When K2PdClBr3 (space group Amm2, #38) is calculated with hybrid DFT (HSE06), the highest zone-centre vibration of the computed cell is 300.6 cm⁻¹.